Computed values

- amorphous In2O3, In atom (bonded to 6 O; 3.46 Å from the defect) at interstitial H (charge +1; as a hydroxyl; nearest metals In at 2.6 Å, In at 2.6 Å, In at 2.6 Å, In at 3.1 Å and In at 3.5 Å): r2SCAN (remark: such values missed their lab check, which had only other elements; a learned potential made the glass) indium-115 quadrupolar coupling C_Q -202 MHz, electric-field-gradient (EFG) asymmetry η 0.31
- amorphous In-Ga-Zn oxide (In:Ga:Zn = 1:1:2), In atom (neighbours O at 2.11, 2.12, 2.13, 2.21 and 2.32 Å; nearest metal Zn at 3.10 Å; 2.49 Å from the defect) at an O vacancy (charge +1; the missing O was bonded to 2 In and 2 Zn; nearest metals Zn at 1.8 Å, In at 2.2 Å, In at 2.5 Å, Zn at 2.6 Å and Ga at 3.3 Å): HSE06 on r²SCAN geometries (remark: not checked against measurements; a learned potential made the glass; this method's Ga and In couplings were 30 to 70% too small in two measured radicals; the isotropic part lacks core polarization; this form is never the stable one in HSE06) isotropic hyperfine constant A_iso of ¹¹⁵In 439 MHz, ¹¹⁵In hyperfine interaction along the principal axis of weakest coupling 423 MHz, second-strongest principal hyperfine coupling to the indium-115 nucleus 425 MHz, principal hyperfine parameter A_ii of ¹¹⁵In (largest in magnitude) 470 MHz
- hydroxyl-covered monoclinic ZrO2(-111) with a bridging OH density of 4.5 × 10¹⁴ cm⁻², O atom (in C6H18N3O3Zr; bonded to H and O; accepting an H bond from O, donating an H bond to O) of the adsorbed product of the step O-Zr(NMe2)3* + O3 → O-Zr(NMe2)2(NMeCH2-OOOH)* (earlier: Zr(NMe2)4 binds at O-H and loses NMe2 as HNMe2), surface coverage 0.75 nm⁻²: r²SCAN ΔSCF on r²SCAN+rVV10 geometries (remark: its lab check passed, but had no case like this; the product may have lower forms) initial-state part of BE(O 1s) − BE(substrate O 1s) 3.15 eV
- water-induced splitting of the BF2-OSi(OH)3 cluster (borosilicate glass model) at its B-O linkage in aqueous medium, extra explicit H2O: 3, medium: pure water, mechanism: associative: ωB97M-V/C-PCM//B3LYP-D4 (remark: this method missed its lab check; no saddle was found, so a constrained structure stands in for it; in ωB97M-V/SMD it lies below a neighboring minimum, so is no barrier from that side) free energy of the B–O bond-forming transition state TS1 relative to the isolated reactants at 25 °C 5.9 kJ mol⁻¹
- monoclinic HfO2 (P2_1/c), cadmium replacing hafnium (Cd_Hf), total magnetization (μB): 1 for q = -1, 0 for q = -2: HISS (remark: one charge is never the lowest (negative U); such barriers missed their lab check, and real ones can be far lower) height of the crossing point above the initial-state minimum in the configuration coordinate diagram, electron capture at q = -1 2.06 eV
- regular Al-O bond near the interface of Al2O3 on GaN(0001), 1.6 Å into the amorphous Al2O3 from interface 1, the Ga face, (0001), of GaN against Al2O3, total charge 0, reaction: among the atoms of Al-O + HF, a step that breaks O-Al, Al-O and O-Al and forms Ga-O, O-Al, O-Al, O-Al, Al-O and Al-F: r²SCAN+rVV10 + transition-state theory with a kT/h prefactor (remark: one path at one site in one model; a more direct path may be much lower; not checked against measurements) log10 of the forward rate per second (at 125 °C) 0.9, log10 of the forward rate per second (at 400 °C) 6.0, log10 of the reverse rate per second (at 125 °C) -1.9, log10 of the reverse rate per second (at 400 °C) 4.4
- SiO2/Si(001) (model 2), O atom (bonded to 2 Si at 1.62 to 1.63 Å with an angle of 139°; 3.3 Å from the defect's centre; 1.6 Å into the amorphous SiO2 from the interface) at a Si dangling bond (backed by three Si, a centre of the Pb family) (charge 0; spin moment 1 μB; 1.3 Å into the Si from the interface) in a stack: HSE06 ΔSCF (remark: atoms' shifts narrowly missed their lab check; one small model of the interface; the mean of any spin-split line) O 1s chemical shift from the average binding energy in the bulk-like region of the amorphous SiO2 in the absence of the defect -0.66 eV
- NiSi2 film grown by thermal ALD from sequential Ni(CH2CHCH2)2 and SiH3N(CH3)2 exposures, in that order, on Si-terminated NiSi2(111), doses: 10 Pa for 2 s then 100 Pa for 10 s, with 5 s purges: a mean-field microkinetic model on rev-vdW-DF2 (worse than guessing on published processes) (remark: this model missed its lab check; growth from the precursor alone may be false; the model has no sink for the precursor's carbon, so any that stays limits growth; saturation is unsure, as dense layers rebuild the surface; unlimited, CVD-like growth from an endless supply of gas, with solid C favoured; the amount may depend on the film's assumed reach) net Ni deposition per ALD cycle at 200 °C 47 atoms/nm², net Si deposition per ALD cycle at 200 °C 94 atoms/nm², net Ni deposition per ALD cycle at 300 °C 75 atoms/nm², net Si deposition per ALD cycle at 300 °C 150 atoms/nm²
- bare, unpassivated NiSi(010) (space group No. 62, Pnma setting, b shortest), reacted MoF6 (split into F4Mo (on Ni and Si) and 2 × F (on Si)), surface coverage 0.89 nm⁻²: r²SCAN on r²SCAN+rVV10 geometries (remark: the thin slab distorts; the surface is metastable, as it has a lower form; other products may be lower) surface work function in the presence of the adsorbate 5.66 eV
- gaseous AsClBr, name: bromochloroarsenic: ωB97M-V//ωB97X-D3(BJ) As(4p) character of the hole left by vertical ionisation 72 %, Br(4p) character of the hole left by vertical ionisation 14 %, Cl(3p) character of the hole left by vertical ionisation 12 %, root-mean-square orbital radius r_rms of the electron removed by vertical ionization 1.8 Å
- CH3I adsorbed on the Al/Ir-terminated IrAl(110) surface: detailed balance with unit sticking on rev-vdW-DF2 (remark: this method missed its lab check on binding energies) base-10 logarithm of the desorption rate constant in s⁻¹ at 200 °C 6.2, base-10 logarithm of the desorption rate constant in s⁻¹ at 300 °C 7.7, base-10 logarithm of the desorption rate constant in s⁻¹ at 400 °C 8.7
- amorphous WO3 with 4.1 OH/nm² (model of the native oxide on W), reaction O-H* + HfCp2Me2 → O-Hf(C5H5)2Me* + CH4 (HfCp2Me2 = bis(cyclopentadienyl)dimethylhafnium), 1.46 nm² of surface per supercell: r²SCAN+rVV10 (remark: one patch of a glass that a learned potential made) Bader atomic charge of the O atom taking part in the reaction, at the transition state -1.07 e, Bader atomic charge of the H atom taking part in the reaction, at the transition state 0.55 e, Bader atomic charge of the Hf atom taking part in the reaction, at the transition state 2.17 e, Bader atomic charge of the C atom taking part in the reaction, at the transition state -0.53 e